Calculated properties

GeBiSbSe₄, nanosheet; DFT-PBEsol (remark: doubtful); electron affinity (EA): 5.00 eV
Au₂O₃ (gold sesquioxide) in Fdd2, (010) slab, 12.8 Å film; DFT-PBEsol; electron affinity (EA): 6.32 eV
SiGe in Amm2, (010) surface, 9.9 Å film, hydrogen-capped; DFT (LDA); electron affinity (EA): 3.67 eV
corundum-type In2O3 in R-3c, (0001) surface, 4.8 Å film; HSE06@PBE; electron affinity (EA): 4.12 eV; vs experimental value: In2O3 (Ia-3): electron affinity 4.5 eV
SiO₂ (silicon(IV) oxide) in Cc, (010) slab, 13.2 Å film; DFT (LDA); electron affinity (EA): 5.21 eV; vs experimental value: SiO2 (amorphous): electron affinity 0.9 eV (300 K, approximate)
nadorite (PbSbO₂Cl), (100) slab, 5.7 Å film; DFT-PBEsol; electron affinity (EA): 4.45 eV
LaYO3, (010) film, about 8 Å thick (on the ordered crystal's own axes), with Sc for the outermost La; DFT-PBEsol; electron affinity (EA): 2.06 eV
GaInN₂(100) in Pmn2₁, 10.2 Å film; HSE06@PBE; electron affinity (EA): 4.55 eV
HfZrO₄ (hafnium zirconate) in P2₁/m, (010) slab, 5.4 Å film; HSE06@PBE; electron affinity (EA): 1.99 eV
4H-ZnS in P63mc, (10-10) surface, 16.7 Å film; DFT-PBE; electron affinity (EA): 4.01 eV; vs experimental value: ZnS (phase not stated): electron affinity 4 eV
HfZrS2Se2 in Cm, sheet, 1 layer; PBE+D3(BJ); electron affinity (EA): 5.11 eV
rhombohedral BiAlO3 in R3c, (11-20) surface, 10.7 Å film; DFT-PBEsol; electron affinity (EA): 3.80 eV
BP, (110) film, about 11 Å thick, with N for the outermost P; DFT-PBE; electron affinity (EA): 4.60 eV
HfO₂ (hafnium(IV) oxide) in Pca2₁, (100) slab, 7.8 Å film; DFT-PBE; electron affinity (EA): 3.02 eV; vs experimental value: HfO2 (phase not stated): electron affinity 2.5 eV
SnGe₃Se₂Te₂(010) in Cm, 6.2 Å film; DFT (LDA); electron affinity (EA): 4.31 eV
3R-moly disulfide, nanosheet, 1 layer; hybrid DFT (HSE06) (remark: doubtful: the step to a band edge, which was taken from another method's bands, may not hold here); electron affinity (EA): 3.96 eV; vs experimental value: MoS2 (P63/mmc): electron affinity 4 eV
Al₃GaP₃As(112̄0) in R3m, 5.8 Å film; DFT-PBEsol; electron affinity (EA): 5.18 eV
In₂SeS in Cm, nanosheet, 2 layers; vdW-DF-cx; electron affinity (EA): 4.55 eV
Al₆SbAs₅(101̄0) in P31m, 18.3 Å film; DFT-PBEsol; electron affinity (EA): 3.92 eV
Sr₂ZnWO₆ (strontium zinc tungstate) in P2₁/c, (010) slab, 11.4 Å film; DFT-PBEsol; electron affinity (EA): 3.40 eV
beta-TaNO in P21/c, (001) surface, 10.1 Å film; DFT (LDA); electron affinity (EA): 5.49 eV
Cr₂NCl(112̄0) in P3m1, 4.7 Å film; DFT-PBE (remark: doubtful); electron affinity (EA): 4.47 eV
B₂NP(112̄0) in R3m, 8.7 Å film; DFT-PBEsol; electron affinity (EA): 4.71 eV
In4AlPAs4 in R3m, (11-20) surface, 8.6 Å film; DFT-PBE; electron affinity (EA): 4.03 eV